Calculated properties

hydrogen–vacancy complex (one H in V_O) in low-density amorphous InGaZnO₄ with ρ = 5.24 g/cm³, mean of the values at the individual sites; HSE06 (remark: a learned potential made the glass; not checked against measurements; the RPA puts such levels lower in energy; some of its traps are shallow in r2SCAN, and may ionise in a larger cell); (-1/+1) level's depth below the conduction band minimum -0.42 eV; E_c − E(+1/-1), both charge states taken after any downhill hop -0.57 eV
an interstitial O2 molecule in amorphous In-Zn oxide (In:Zn = 1:1), at a site beside a void where it rests at charge 0 as a triplet O2 molecule, with O bonded to In at 2.39 Å, and O bonded to In at 2.64 Å; DD-PBE0 (remark: a learned potential made the glass; not checked against measurements, and a related check on crystals missed; one site in one model); (-2/0) level's depth below the conduction band minimum 0.80 eV; (-1/0) level's depth below the conduction band minimum 0.93 eV; (-2/-1) level's depth below the conduction band minimum 0.68 eV